Crystal  System  Functional  Remark  Result
the reaction Zn(C2H5)(hfac)* → Zn(C2H5)* + hfac* on Ru(0001)  hfac: hexafluoroacetylacetonate  harmonic transition-state theory on RPBE//rev-vdW-DF2  the saddle has no imaginary mode on a rigid slab  log10 of the forward rate constant in s⁻¹ (200 °C) 13.0; log10 of the forward rate constant in s⁻¹ (300 °C) 13.1; log10 of the forward rate constant in s⁻¹ (400 °C) 13.1; log10 of the backward rate constant in s⁻¹ (300 °C, per site at unit coverages) 8.9; log10 of the reaction probability per collision from the gas (300 °C) -5.6
CH3NH* → CH2NH* + H* on Mo(321)  -  harmonic transition-state theory on r2SCAN+rVV10//rev-vdW-DF2  the same calculation in rev-vdW-DF2 missed its lab check on barriers  log10 of the forward rate constant in s⁻¹ (200 °C) 8.6; log10 of the forward rate constant in s⁻¹ (300 °C) 9.3; log10 of the forward rate constant in s⁻¹ (400 °C) 9.8; log10 of the backward rate constant in s⁻¹ (300 °C, per site at unit coverages) 5.5